Calculated properties

compound & system & theory & remark & forward-switching intrinsic E_c, from the steepest gradient of the energy–polarization path [MV/cm] & ideal coercive field from the steepest point of the switching energy profile, backward [MV/cm] \\
\hline
polar orthorhombic ZrO2 (space group 29) with cation-site Co at 3.12% and compensating O vacancies on 1.56% of the O sublattice & no applied stress, one quasirandom Zr31CoO63 supercell, single-domain homogeneous reversal, Pbcm-mediated, O crossing from one side of the cation planes to the other & r2SCAN & the same calculation in r2SCAN+rVV10 missed its lab check; real films switch at far lower fields & 14.2 & 14.2 \\